DFT results

| compound | symmetry | system | method | distance from the Ru atom to its nearest neighbour, S (charge +2) [Å] | distance from the Ru atom to its nearest neighbour, S (charge 0) [Å] | distance from the Ru atom to its nearest neighbour, S (charge -1) [Å] |
|---|---|---|---|---|---|---|
| 1T-HfS2 | P-3m1 | interstitial Ru | hybrid DFT (HSE06) | 2.44 | 2.32 | 2.31 |